{"compound": "ordered MoAs0.4P0.6", "space_group": "P-6m2", "system": "fixed Ta5As2P3 cell", "method": "r²SCAN", "mean NN distance [Å]": 2.543, "⟨d⟩ from the Mo site to its 6 NNs [Å]": 2.567}
{"compound": "Al2CuRu3", "space_group": "P3m1", "system": "fixed Ag3CuAl2 cell", "method": "r²SCAN", "mean NN distance [Å]": 2.638, "⟨d⟩ from the Ru site to its 12 NNs [Å]": 2.770}
{"compound": "AlSc2N3", "space_group": "Immm", "system": "uniaxial [001] strain of -1.5%, laterally clamped", "method": "HSE06", "mean NN distance [Å]": 2.115, "shortest bond length from N to its first coordination sphere [Å]": 2.079, "longest N–neighbour distance in the first coordination sphere [Å]": 2.225}
{"compound": "MgZr3Au2NiAl2", "space_group": "Amm2", "system": "on the lattice of MgZr3Ir2NiAl2", "method": "r²SCAN", "mean NN distance [Å]": 2.620, "⟨d⟩ from the Au site to its 9 NNs [Å]": 2.800}
{"compound": "PdV", "space_group": "Pmma", "system": "uniaxial [100] strain of +1.5%, laterally clamped", "method": "PBEsol", "mean NN distance [Å]": 2.652, "shortest bond length from Pd to its first coordination sphere [Å]": 2.652, "longest Pd–neighbour distance in the first coordination sphere [Å]": 2.752}
{"compound": "Sn3S2Se2Te2", "space_group": "P3m1", "system": "fixed Pt3S2Se2Te2 cell", "method": "r2SCAN+D3(BJ)", "mean NN distance [Å]": 2.648, "⟨d⟩ from the Sn site to its 6 NNs [Å]": 2.673}
{"compound": "TiMoSe2Te2", "space_group": "P2/m", "system": "fixed HfTiSe2Te2 cell", "method": "rVV10", "mean NN distance [Å]": 2.693, "⟨d⟩ from the Mo site to its 6 NNs [Å]": 2.702}
{"compound": "ScSr2PO6", "space_group": "I4/mmm", "system": "fixed Sr2ScSbO6 cell", "method": "r²SCAN", "mean NN distance [Å]": 2.049, "⟨d⟩ from the P site to its 6 NNs [Å]": 1.801}
{"compound": "A-type yttrium(III) oxide", "space_group": "P-3m1", "system": "uniaxial [1-100] strain of +2.25%, laterally clamped", "method": "r²SCAN", "mean NN distance [Å]": 2.288, "shortest bond length from Y to its first coordination sphere [Å]": 2.217, "longest Y–neighbour distance in the first coordination sphere [Å]": 2.623}
{"compound": "wurtzite indium monoarsenide", "space_group": "P63mc", "system": "uniaxial [0001] strain of +1.6%, laterally clamped", "method": "r²SCAN", "mean NN distance [Å]": 2.653, "shortest bond length from As to its first coordination sphere [Å]": 2.653, "longest As–neighbour distance in the first coordination sphere [Å]": 2.677}
{"compound": "ZnAu2Pt", "space_group": "P4mm", "system": "fixed NiAu2Zn cell", "method": "r²SCAN", "mean NN distance [Å]": 2.622, "⟨d⟩ from the Pt site to its 12 NNs [Å]": 2.746}
{"compound": "GeSiO4", "space_group": "I-4", "system": "on the lattice of SnSiO4", "method": "HSE06", "mean NN distance [Å]": 1.642, "⟨d⟩ from the Ge site to its 4 NNs [Å]": 1.735}